DFT results

crystal	system	theory	remark	barrier height measured from the adsorbed state [eV]	energy of the transition state relative to the isolated reactants [eV]	reverse barrier [eV]	effective activation energy E$_a$,eff (largest uphill climb from any state to a later one) [eV]
amorphous SiO2 with 4.1 F per nm²	etch step (*O)3SiF + Cl2(g) → (*O)2SiClF + *OCl (Cl2 breaking the Si-O back bond), at a site where one Si atom starts bonded to F at 1.56, O at 1.61, O at 1.62, O at 1.63 Å, 1.45 nm² cell	rev-vdW-DF2//r2SCAN+rVV10	r2SCAN+rVV10 missed its lab check on barriers; a lower path may exist; a spin crossing wasn't calculated; one patch of a glass that a learned potential made; one site of one small amorphous model; the surface is metastable, as it has a lower form	3.25	2.95	2.69	3.25